Calculated properties

We ran GGA-PBEsol on the Nb-Ni compound Nb5Ni in No. 65 (remark: without LO-TO splitting) and found that its highest optical phonon frequency at Γ is 253 cm⁻¹.